First-principles data

Calculations on brownmillerite Ca2Al2O5 with r2SCAN meta-GGA yield a phononic thermal conductivity κph parallel to the crystallographic a axis at 600 K from the BTE at the r2SCAN level of 2.97 W/(m K), a component of the lattice thermal conductivity tensor along b at 600 K (DFT-r2SCAN, BTE) of 3.23 W/(m K), a phonon thermal conductivity along the c axis at 600 K from r2SCAN Boltzmann transport calculations of 3.53 W/(m K), a MFP below which phonons contribute 50% of κ_lat at 600 K (r²SCAN, BTE) of 9.2 nm, a directionally averaged lattice thermal conductivity κl at 600 K for a monoisotopic composition (Peierls–Boltzmann equation, r2SCAN) of 3.25 W/(m K) and a r2SCAN BTE 4ph share of heat-carrying phonon scattering at T = 600 K of 18.3 %.

Calculations on Y3ScO6 (space group R-3) with r2SCAN meta-GGA yield a phononic thermal conductivity κph parallel to the crystallographic a axis at 600 K from the BTE at the r2SCAN level of 6.17 W/(m K), a component of the lattice thermal conductivity tensor along b at 600 K (DFT-r2SCAN, BTE) of 6.17 W/(m K), a phonon thermal conductivity along the c axis at 600 K from r2SCAN Boltzmann transport calculations of 5.55 W/(m K), a MFP below which phonons contribute 50% of κ_lat at 600 K (r²SCAN, BTE) of 40.8 nm, a directionally averaged lattice thermal conductivity κl at 600 K for a monoisotopic composition (Peierls–Boltzmann equation, r2SCAN) of 5.96 W/(m K) and a r2SCAN BTE 4ph share of heat-carrying phonon scattering at T = 600 K of 4.4 %.

Calculations on Sc3AlO6 (space group #148) with r2SCAN meta-GGA yield a phononic thermal conductivity κph parallel to the crystallographic a axis at 600 K from the BTE at the r2SCAN level of 8.52 W/(m K), a component of the lattice thermal conductivity tensor along b at 600 K (DFT-r2SCAN, BTE) of 8.52 W/(m K), a phonon thermal conductivity along the c axis at 600 K from r2SCAN Boltzmann transport calculations of 7.43 W/(m K), a MFP below which phonons contribute 50% of κ_lat at 600 K (r²SCAN, BTE) of 23.0 nm, a directionally averaged lattice thermal conductivity κl at 600 K for a monoisotopic composition (Peierls–Boltzmann equation, r2SCAN) of 8.16 W/(m K) and a r2SCAN BTE 4ph share of heat-carrying phonon scattering at T = 600 K of 5.0 %.

With r2SCAN meta-GGA, we obtain for SrSc2O4 (space group Cmcm) a phononic thermal conductivity κph parallel to the crystallographic a axis at 600 K from the BTE at the r2SCAN level of 5.46 W/(m K), a component of the lattice thermal conductivity tensor along b at 600 K (DFT-r2SCAN, BTE) of 3.49 W/(m K), a phonon thermal conductivity along the c axis at 600 K from r2SCAN Boltzmann transport calculations of 3.94 W/(m K), a MFP below which phonons contribute 50% of κ_lat at 600 K (r²SCAN, BTE) of 11.9 nm, a directionally averaged lattice thermal conductivity κl at 600 K for a monoisotopic composition (Peierls–Boltzmann equation, r2SCAN) of 4.30 W/(m K) and a r2SCAN BTE 4ph share of heat-carrying phonon scattering at T = 600 K of 11.0 %.

Calculations on lithium niobate-type MgTiO3 with r2SCAN meta-GGA yield a phononic thermal conductivity κph parallel to the crystallographic a axis at 600 K from the BTE at the r2SCAN level of 6.22 W/(m K), a component of the lattice thermal conductivity tensor along b at 600 K (DFT-r2SCAN, BTE) of 6.22 W/(m K), a phonon thermal conductivity along the c axis at 600 K from r2SCAN Boltzmann transport calculations of 5.83 W/(m K), a MFP below which phonons contribute 50% of κ_lat at 600 K (r²SCAN, BTE) of 12.3 nm, a directionally averaged lattice thermal conductivity κl at 600 K for a monoisotopic composition (Peierls–Boltzmann equation, r2SCAN) of 6.11 W/(m K) and a r2SCAN BTE 4ph share of heat-carrying phonon scattering at T = 600 K of 8.2 %.

Calculations on Y3GaO6 (space group #36) with r2SCAN meta-GGA yield a phononic thermal conductivity κph parallel to the crystallographic a axis at 600 K from the BTE at the r2SCAN level of 3.01 W/(m K), a component of the lattice thermal conductivity tensor along b at 600 K (DFT-r2SCAN, BTE) of 2.40 W/(m K), a phonon thermal conductivity along the c axis at 600 K from r2SCAN Boltzmann transport calculations of 3.71 W/(m K), a MFP below which phonons contribute 50% of κ_lat at 600 K (r²SCAN, BTE) of 20.7 nm, a directionally averaged lattice thermal conductivity κl at 600 K for a monoisotopic composition (Peierls–Boltzmann equation, r2SCAN) of 3.05 W/(m K) and a r2SCAN BTE 4ph share of heat-carrying phonon scattering at T = 600 K of 9.5 %.

Calculations on Al4SiO8 (space group #12) with r2SCAN meta-GGA yield a phononic thermal conductivity κph parallel to the crystallographic a axis at 600 K from the BTE at the r2SCAN level of 7.74 W/(m K), a component of the lattice thermal conductivity tensor along b at 600 K (DFT-r2SCAN, BTE) of 18.19 W/(m K), a phonon thermal conductivity along the c axis at 600 K from r2SCAN Boltzmann transport calculations of 9.96 W/(m K), a MFP below which phonons contribute 50% of κ_lat at 600 K (r²SCAN, BTE) of 16.3 nm, a directionally averaged lattice thermal conductivity κl at 600 K for a monoisotopic composition (Peierls–Boltzmann equation, r2SCAN) of 12.27 W/(m K) and a r2SCAN BTE 4ph share of heat-carrying phonon scattering at T = 600 K of 7.0 %.